orthorhombic YSc3InN5 (space group Cmmm)
functional: PET-OMat-S (machine-learned potential)
transverse sound velocity v_t of the polycrystalline aggregate: 4.724 km/s
Debye temperature from elastic wave velocities: 669.5 K